With RPBE on rescaled rev-vdW-DF2 geometries, we obtain for subsurface interstitial O under the Ru/Si-terminated CsCl-type RuSi(110) surface (the most weakly bound atom of an adsorbed layer of 9.6 O atoms/nm² (7 per cell), with the others left on the surface, most stable site up to 2.15 Å deep) (remark: the same calculation in rev-vdW-DF2 missed its lab check on pure metals; the layer reconstructs the surface, and other reconstructions may be lower; a whole plane shifted sideways, so it may depend on the slab's size; metastable, as a structure with another adatom moved lies lower; reference state: metastable, as a structure with another adatom moved lies lower) an E − E(O on surface) of 0.91 eV.